First-principles data

Bi2O2Te [I4/mmm]; r2SCAN with the gap of HSE06, with independent particles; Im(ñ) of the film at 248 nm 2.84; refractive index n of the film at 248 nm 2.06
indium tantalum oxide InTaO₃ [Fd3̄m]; r2SCAN, with independent particles; Im(ñ) of the film at 248 nm 1.28; refractive index n of the film at 248 nm 2.57